Calculated properties

compound & system & functional & remark & result \\
\hline
SiO$_2$(101) surface (α-cristobalite) bearing 4.9 OH/nm² as single silanols & reaction Ru(chd)(CO)3 → Ru(chd)(CO)2* + CO (neutral ligand's displacement; chd = 1,3-cyclohexadiene), surface cell area 1.63 nm² & ωB97M-V//r2SCAN+rVV10 & not checked against measurements & E$_{ads}$ before reaction (negative = bound) -0.66 eV; reaction energy after desorption of the gaseous product, relative to the separated reactants 0.64 eV; E$_{rxn}$ at the most stable site found (separated products vs. separated reactants) 0.50 eV; reaction energy ΔE, separated reactants → adsorbed products (before desorption) 0.44 eV; desorption energy of the gas-phase product 0.20 eV \\
SbBr$_2$⁺ formation from gaseous SbBr$_3$⁺ by neutral loss of Br & - & ωB97M-V//ωB97X-D3(BJ) & not checked against measurements & dissociation energy at 0 K 1.07 eV \\
Al(N(CH$_3$)$_2$)3Cl adsorbed on the Al/Ir-terminated IrAl(110) surface & - & rev-vdW-DF2 & - & Bader net charge Q$_{ads}$ -0.77 e; change in work function due to adsorption of one adsorbate per 1.79 nm² -0.46 eV; top harmonic vibrational frequency of the adsorbed species 3059 cm-1 \\
elementary step CH$_3$C(O)CHCC* + * → CH$_2$C(O)CHCC* + H* on CoSi$_2$(111) with Si termination & - & RPBE//rev-vdW-DF2 & the surface itself rearranges & barrier height from the adsorbed reactant to the transition state 1.74 eV \\
diamond cubic Si & tin-vacancy complex (Sn$_{\mathrm{Si}}$–Vac$_{\mathrm{Si}}$), -1 charge state, S = 1/2, approximate C2h symmetry & DD-PBE0 on HSE06 geometries & sensitive to the k-mesh & integrated spin density summed over all Si sites 1.00 electrons; integrated spin density summed over all Sn sites 0.00 electrons \\
reaction Ru(cyclo[C(CH2CH3)CCHCHCH])(EtCp)* → Ru(EtCp)* + cyclo[C(CH2CH3)CCHCHCH]* on Ru(10-15) & - & optB88-vdW//rev-vdW-DF2 & the same calculation in rev-vdW-DF2 missed its lab check; the barrier may be too low, as DFT didn't follow the whole path & barrier height from the adsorbed reactant to the transition state 1.09 eV \\
a-In-Ga-O (cation ratio In:Ga = 2:1) & O atom (bonded to 1 In and 2 Ga; 3.52 Å from the defect) at interstitial H (charge +1; as a hydroxyl; nearest metals Ga at 2.5 Å, Ga at 2.6 Å, Ga at 2.6 Å, In at 2.8 Å and In at 2.9 Å) & HSE06 on r2SCAN geometries & such values missed their lab check; a learned potential made the glass; the sign means little, as η is near 1 & ¹⁷O quadrupole coupling constant (C_Q) 4.71 MHz \\
bare β-Si3N4(0001) & C atom (bonded to H and 2 C, and to N of the surface; C-C 1.46 to 1.57 Å, C-surface N 1.54 Å) of intact adsorbed aniline, coverage 0.67 per nm² & HSE06 ΔSCF on r2SCAN+rVV10 geometries & its lab check passed, but had no case like this; the surface is metastable, as it has a lower form & C 1s BE (vs. E$_{vac}$ of the adsorbate-free surface, one-point calibration to experiment) 292.16 eV \\